Within mBEEF, Se substituting for O (site 4 of 4) in NaFeSO4F [P-1] (1 in 16) (remark: doubtful: it includes the strain energy of another functional's geometry) is found to have a ΔE_sub of 3.87 eV. A Cu_Ta center in beta-TaNO (1 out of 8) was studied in DFT-PBEsol (remark: doubtful), where its ΔE_sub equals 9.84 eV. Within optB88-vdW, Te substituting for Se in La4PtSeS2 [P2/m] (1 in 4) (remark: doubtful: it includes the strain energy of another functional's geometry) is found to have a ΔE_sub of 1.18 eV. A Cl_Se center (site 2 of 2) in InGa₅Se₂S₄ [Cm] (1 out of 6) was studied in PET-MAD-S 1.6+D3(BJ) (machine-learned potential), where its ΔE_sub equals 0.30 eV. Within PET-MAD-S 1.6 (machine-learned potential), a Ge_Bi center in YSc₂CBi [P2/m] (1 out of 6) is found to have a ΔE_sub of -0.28 eV. Within hybrid DFT (HSE06), a Si_P center (site 1 of 4) in In₂PAs [R3m] (1 out of 12) (remark: doubtful: it includes the strain energy of another functional's geometry) is found to have a ΔE_sub of 2.02 eV. A Ru_Al center (site 2 of 2) in D022 VAl₃ (1 out of 27) was studied in hybrid DFT (HSE06), where its ΔE_sub equals 1.01 eV. A Hf_Sc center in ScPt₂Ag [I4/mmm] (1 out of 8) was studied in DFT-PBEsol, where its ΔE_sub equals -0.05 eV. Within vdW-DF3-opt1, a Mg_Te center in hexagonal GaTe [P6₃/mmc] (1 out of 16) (remark: doubtful: it includes the strain energy of another functional's geometry) is found to have a ΔE_sub of 1.83 eV. A Ga_Ca center in Ca₂Ru₂O₇ [I4₁/amd] (1 out of 8) was studied in r2SCAN-L (remark: doubtful: it includes the strain energy of another functional's geometry), where its ΔE_sub equals 1.58 eV. Within optPBE-vdW, a Cd_Sn center in Y₃SnC [Pm3̄m] (1 out of 8) is found to have a ΔE_sub of 1.02 eV. A Na_Li center in Li₂CuAs [P3̄m1] (1 out of 36) was studied in DFT (r2SCAN), where its ΔE_sub equals 0.71 eV. A Pb_Ag center in Ag [Fm3̄m] (1 out of 27) was studied in DFT-PBEsol (remark: doubtful), where its ΔE_sub equals 0.37 eV. Within rVV10, a Bi_Se center (next to 3 Ta) in ZrTaSe₄ [P3̄m1] (1 out of 16) (remark: doubtful) is found to have a ΔE_sub of 1.76 eV. An O_N center (site 2 of 4) in InGa₃Al₂N₆ [Pmm2] (1 out of 12) was studied in OFR2, where its ΔE_sub equals -1.14 eV. A vanadium atom occupying a Ti lattice site (next to 2 As and 10 Ti) in Ti₃As [I4̄] (1 out of 24) was studied in DFT (r2SCAN), where its ΔE_sub equals 0.49 eV.